Calculated properties

Formula	System	Method	Remark	Isotropic ⁶⁷Zn hyperfine coupling a [MHz]	Axial ⁶⁷Zn hyperfine coupling b (A∥ = a + 2b) [MHz]
wurtzite ZnO	Pt_Zn center, charge +1, spin 1/2, about Cs symmetry, nucleus: Zn with 4 O at 1.96 to 1.97 Å, 3.51 Å from the atom with the most spin, mean of 2 alike	r²SCAN on HSE06 geometries	the isotropic part lacks core polarization	-0.44	0.85